Computed values

[scalar-relativistic PBE0] neutral He atom interacting with a neutral Fe atom in vacuum, lowest electronic state found, relative to the separate atoms (remark: not checked against measurements): potential energy of interaction with the atoms 0.25 Å apart = 754.0 eV, potential energy of interaction with the atoms 0.3 Å apart = 491.7 eV, potential energy of interaction with the atoms 0.35 Å apart = 331.1 eV, potential energy of interaction with the atoms 0.4 Å apart = 229.9 eV, potential energy of interaction with the atoms 0.45 Å apart = 164.3 eV, potential energy of interaction with the atoms 0.5 Å apart = 120.5 eV
[HSE06] diamond cubic Si [Fd-3m], N on Si's site next to a vacancy of Si, in the lowest form on its migration path (remark: the same calculation in r2SCAN missed its lab check): minimum principal component of the elastic dipole tensor, charge state -1, Fermi level at the valence band maximum (positive for expansion) = -26.8 eV, intermediate principal value of the elastic dipole tensor (positive = expansive) for charge state -1, Fermi level at the VBM = -26.8 eV, highest elastic dipole principal value for the defect with charge -1, Fermi level at the top of the valence band (expansion positive) = -6.1 eV
[PBEsol (partly with r²SCAN force constants) + T-matrix and Boltzmann transport] wurtzite GaN, V_N, charge +1, no free-carrier scattering, averaged over directions (remark: the same calculation in r2SCAN missed its lab check on dopants that give free carriers; the defect's scattering is probably a little low; a lower structure may have been missed; this charge state may not be the stable one): phonon thermal conductivity at 300 K and a defect density of 1 × 10¹⁷ cm⁻³ = 223 W m⁻¹ K⁻¹, 300 K lattice thermal conductivity at a defect density of 1E18 cm-3 = 216 W m⁻¹ K⁻¹, lattice thermal conductivity (LTC) with 1 × 10^19 defects/cm^3 at T = 300 K = 175 W m⁻¹ K⁻¹, k_ph (300 K, defect conc. 1e20 cm⁻³) = 89.8 W m⁻¹ K⁻¹, lattice thermal conductivity at 300 K for a defect concentration of 1 × 10²¹ cm⁻³ = 33.0 W m⁻¹ K⁻¹
[r2SCAN] Ga2O3 with an amorphous structure, Ga atom (bonded to 5 O; 3.23 Å from the defect) at interstitial H (charge -1; as H on metal; nearest metals Ga at 1.5 Å, Ga at 2.9 Å, Ga at 2.9 Å, Ga at 3.0 Å and Ga at 3.0 Å) (remark: not checked against measurements; a learned potential made the glass; usually not the lowest form at this charge; includes a lasting rearrangement of the glass; without the cell's charged background, about 0.2 eV higher per unit of positive charge; with the core hole its sign may differ): initial-state gallium 1s core-electron binding energy minus its mean value in the film without defects = -0.07 eV, ΔE_B(Ga 1s, initial state) with respect to the same site in the defect-free cell = 0.15 eV
[B2GP-PLYP-D3(BJ)//ωB97X-D3(BJ)] gaseous HCNH, name: iminomethyl radical: adiabatic ionization energy (AIE) = 7.02 eV, adiabatic electron affinity EA_ad = 0.28 eV
[PBEsol at r²SCAN's lattice] β-Si3N4, N antisite on the Si site (N(Si)), charge -1, C1 symmetry (remark: the defect has a further local mode, which wasn't calculated): mean separation of the defect's nitrogen atom from 2 neighbouring nitrogen atoms = 1.353 Å
[ωB97X-D3(BJ)] gaseous BHBr2: dipole moment μ = 0.44 D
[r²SCAN+rVV10] 2,2,6,6-tetramethyl-3,5-heptanedione (enol) adsorbed on amorphous SiO2 with 4.1 OH per nm², coverage 0.34 per nm², intact (remark: one small patch, and a learned potential made the glass; the surface is metastable, as it has a lower form): Q_Bader(adsorbate), net = 0.04 e, vacuum energy level shift on adsorption = -0.11 eV